Simulation summary

Crystal & Symmetry & Functional & ΔE$_f$ [eV per atom] \\
\hline
Ba3Zn & Pnma & DFT (r2SCAN) & -0.08 \\
B₅CdO₁₀Sm & P2₁/c & DFT (r2SCAN) & -2.70 \\
Rb$_2$SiTe$_3$O$_{12}$ & R$\bar{3}$m & DFT (r2SCAN) & -1.60 \\
Y(SeO$_3$)Cl & Pnma & DFT (r2SCAN) & -2.23 \\
Cu$_2$Au$_5$Ga$_2$ & C2/m & DFT (r2SCAN) & -0.09 \\
CuNiCoSe$_4$ & Imma & DFT (r2SCAN) & -0.36 \\
AcRuPN & P4/nmm & DFT (r2SCAN) & -1.28 \\
Mn$_2$PuO$_6$ & Pnnm & r²SCAN+U & -2.28 \\
Ag₂CsSrTe₄ & I4mm & r²SCAN+rVV10 & -0.84 \\
SrIn2Bi2 & P63/mmc & r²SCAN+rVV10 & -0.47 \\
Ag$_4$In$_5$Ga & C2/m & DFT (r2SCAN) & 0.03 \\
BaSr2Ca10 & Fmmm & DFT (r2SCAN) & 0.09 \\
SrNiIrSi$_2$ & I$\bar{4}$m2 & DFT (r2SCAN) & -0.73 \\
Tl$_2$PbCuCl$_6$ & I4mm & r²SCAN+rVV10 & -1.11 \\
Ta$_2$NbW$_5$ & I4/mmm & DFT (r2SCAN) & -0.09 \\
LaAs$_2$ (lanthanum diarsenide) & Cmce & r²SCAN+rVV10 & -1.19 \\